First-principles data

Al2 Be1 N4 Si1 [Pmn2_1] by diffusion Monte Carlo on cohesion (with LDA's fixed nodes) => DMC cohesive energy 5.842 eV per atom
Al2 Si1 Te1 [I-42d] by diffusion Monte Carlo on cohesion (with LDA's fixed nodes) => DMC cohesive energy 3.76 eV per atom
Na1 Sb1 Te2 [R-3m] by diffusion Monte Carlo on cohesion (with LDA's fixed nodes) => DMC cohesive energy 2.58 eV per atom
N2 Sr2 Zn1 [I4/mmm] by diffusion Monte Carlo on cohesion (with LDA's fixed nodes) => DMC cohesive energy 3.38 eV per atom
BaSr3SbAsO [I4mm] by diffusion Monte Carlo on cohesion (with LDA's fixed nodes) => DMC cohesive energy 3.97 eV per atom
Cl1 H2 I1 Sr2 [P4mm] by diffusion Monte Carlo on cohesion (with LDA's fixed nodes) => DMC cohesive energy 3.40 eV per atom
Br3 F3 N3 P3 [Cmc2_1] by diffusion Monte Carlo on cohesion (with LDA's fixed nodes) => DMC cohesive energy 3.72 eV per atom
Ba3 Br4 Cl2 [P1] by diffusion Monte Carlo on cohesion (with LDA's fixed nodes) => DMC cohesive energy 4.30 eV per atom
Ba1 Te2 [I4/mcm] by diffusion Monte Carlo on cohesion (with LDA's fixed nodes) => DMC cohesive energy 3.70 eV per atom
B4 Ca1 F2 O6 [P-1] by diffusion Monte Carlo on cohesion (with LDA's fixed nodes) => DMC cohesive energy 6.42 eV per atom
Na3AlTe3 [P21/c] by diffusion Monte Carlo on cohesion (with LDA's fixed nodes) => DMC cohesive energy 3.02 eV per atom
Ba2 O1 Te1 [P4/nmm] by diffusion Monte Carlo on cohesion (with LDA's fixed nodes) => DMC cohesive energy 4.51 eV per atom
Ca1 Pb1 Te2 [P4/mmm] by diffusion Monte Carlo on cohesion (with LDA's fixed nodes) => DMC cohesive energy 3.64 eV per atom
Be1 Cd1 N4 Si2 [I-4] by diffusion Monte Carlo on cohesion (with LDA's fixed nodes) => DMC cohesive energy 5.05 eV per atom
beta-SrCN2 by diffusion Monte Carlo on cohesion (with LDA's fixed nodes) => DMC cohesive energy 5.63 eV per atom
Al1 Si1 Te1 [R-3m] by diffusion Monte Carlo on cohesion (with LDA's fixed nodes) => DMC cohesive energy 3.894 eV per atom
I3 Sc1 [R-3] by diffusion Monte Carlo on cohesion (with LDA's fixed nodes) => DMC cohesive energy 3.40 eV per atom [measured: cohesive energy 3.23 eV per atom (heats of formation)]
Ca1 K2 O6 P2 [C2/m] by diffusion Monte Carlo on cohesion (with LDA's fixed nodes) => DMC cohesive energy 5.14 eV per atom
F5 K1 Te1 [Pbcm] by diffusion Monte Carlo on cohesion (with LDA's fixed nodes) => DMC cohesive energy 3.53 eV per atom
P2 Se6 Zr1 [R3] by diffusion Monte Carlo on cohesion (with LDA's fixed nodes) => DMC cohesive energy 3.692 eV per atom
BaP8 [P-1] by diffusion Monte Carlo on cohesion (with LDA's fixed nodes) => DMC cohesive energy 3.55 eV per atom
Ba2 Cs2 O3 [R-3m] by diffusion Monte Carlo on cohesion (with LDA's fixed nodes) => DMC cohesive energy 3.96 eV per atom
1T-ZrS2 by diffusion Monte Carlo on cohesion (with LDA's fixed nodes) => DMC cohesive energy 5.75 eV per atom [measured: cohesive energy 5.98 eV per atom (heats of formation)]
Mg1 O4 S1 [Pnma] by diffusion Monte Carlo on cohesion (with LDA's fixed nodes) => DMC cohesive energy 4.70 eV per atom [measured: Mg1 O4 S1 (phase not stated): cohesive energy 2708.1 kJ/mol (298 K)]